Crystal	Symmetry	Method	Remark	Result
CsKAuP	P21/m	PBEsol+D3(BJ)	doubtful	me* 0.24 m0
BaTa2O6	C2/m	PBEsol	-	lowest ω_opt(Γ) (< 0 if imaginary) 79.25 cm-1; relative permittivity εr (electronic contribution, averaged over directions) 3.951; mean κ_lat (T = 300 K) 4.493 W/(m K); direction-averaged lattice contribution to the thermal conductivity at 300 K with every element isotopically pure 4.500 W/(m K); directionally averaged long-wavelength refractive index 1.988